DFT results

Within r²SCAN+U, AlMoF6 in C2/m is found to have a density of 3.99 g/cm³ and an energy above competing phases of 125 meV/atom.
BaBe2SiAs in I4mm was studied in DFT (PBE), where its density equals 4.39 g/cm³, its cohesive energy equals 3.67 eV/atom and its states at Fermi level equals 0.23 per eV per atom.
Measurements on KAlSiO4 (kaliophyllite) find a density of 2.61 g/cm³ (specific gravity). Within r²SCAN+rVV10, KAlSiO4 in R-3m is found to have a density of 2.56 g/cm³, an energy above competing phases of 17 meV/atom and a cohesive energy of 6.02 eV/atom.
La3MoN5 in I4/mcm was studied in r2SCAN meta-GGA, where its density equals 6.85 g/cm³, its energy above competing phases equals 9 meV/atom and its cohesive energy equals 5.99 eV/atom.
Rb3NiO2(O2)2 in P-1 was studied in r²SCAN+U, where its density equals 3.45 g/cm³ and its energy above competing phases equals 24 meV/atom.
NiBi2 in P21/m was studied in r²SCAN+rVV10, where its density equals 10.79 g/cm³, its energy above competing phases equals 38 meV/atom, its cohesive energy equals 3.30 eV/atom and its states at Fermi level equals 0.52 per eV per atom.
Within r²SCAN+U, SrMnCl4 in P2_1/c is found to have a density of 2.88 g/cm³ and an energy above competing phases of 50 meV/atom.
Within r2SCAN meta-GGA, Sc2MgGa2 in P4/mbm is found to have a density of 4.24 g/cm³, an energy above competing phases of -13 meV/atom, a cohesive energy of 3.66 eV/atom and a states at Fermi level of 0.63 per eV per atom.
Within r2SCAN meta-GGA, Li2EuRh2 in I4/mmm is found to have a density of 6.86 g/cm³, an energy above competing phases of 264 meV/atom, a cohesive energy of 3.28 eV/atom and a states at Fermi level of 1.18 per eV per atom.
Within r2SCAN meta-GGA, Mn4Ni3CuSb4 in P-43m is found to have a density of 7.51 g/cm³, an energy above competing phases of -4 meV/atom, a cohesive energy of 3.74 eV/atom and a states at Fermi level of 0.22 per eV per atom.
Within DFT (PBE), Cs2NaRhCl6 in Fm-3m is found to have a density of 3.51 g/cm³, an energy above competing phases of -27 meV/atom and a cohesive energy of 3.16 eV/atom.
Within optB86b-vdW, CaHfPt2Sb2 in P-4m2 is found to have a density of 10.44 g/cm³ and an energy above competing phases of -49 meV/atom.
Within rev-vdW-DF2, Sc2GeCl2 in R-3m is found to have a density of 3.49 g/cm³, an energy above competing phases of -13 meV/atom and a states at Fermi level of 0.27 per eV per atom.
Tl3FeF6 in R-3 was studied in DFT (PBE), where its density equals 6.69 g/cm³, its energy above competing phases equals -29 meV/atom and its cohesive energy equals 3.77 eV/atom.
NaScS2 in R-3m was studied in DFT (PBE), where its density equals 2.69 g/cm³, its energy above competing phases equals -145 meV/atom and its cohesive energy equals 4.59 eV/atom.
Gd2C in R-3m was studied in r2SCAN meta-GGA, where its density equals 7.67 g/cm³, its energy above competing phases equals -108 meV/atom, its cohesive energy equals 5.55 eV/atom and its states at Fermi level equals 0.35 per eV per atom.
WMo2Te6 in Cm was studied in r²SCAN+D4, where its density equals 8.08 g/cm³ and its energy above competing phases equals 12 meV/atom.
Within DFT (PBE), CsKS in P6_3mc is found to have a density of 3.09 g/cm³, an energy above competing phases of 53 meV/atom and a cohesive energy of 2.55 eV/atom.
As measured, Zn3In2S6 (hexagonal) has a density of 4.31 g/cm³ (calculated from lattice parameters). Zn3In2S6 in P3m1 was studied in r²SCAN+rVV10, where its density equals 4.38 g/cm³, its energy above competing phases equals 79 meV/atom and its cohesive energy equals 3.43 eV/atom.
MnRu2O4 in I4_1md was studied in r²SCAN+U, where its density equals 6.80 g/cm³.
Within r2SCAN meta-GGA, CsNaCdO2 in P2_1/c is found to have a density of 5.18 g/cm³, an energy above competing phases of 38 meV/atom and a cohesive energy of 2.98 eV/atom.
RbCd4As3 in P4/mmm was studied in r²SCAN+rVV10, where its density equals 5.96 g/cm³ and its cohesive energy equals 2.24 eV/atom.
RbSbTe2 in C2/c was studied in r²SCAN+rVV10, where its density equals 4.49 g/cm³, its energy above competing phases equals 28 meV/atom and its cohesive energy equals 2.74 eV/atom.
Within r2SCAN meta-GGA, AgPS3 in C2/m is found to have a density of 3.50 g/cm³, an energy above competing phases of 6 meV/atom and a cohesive energy of 3.26 eV/atom.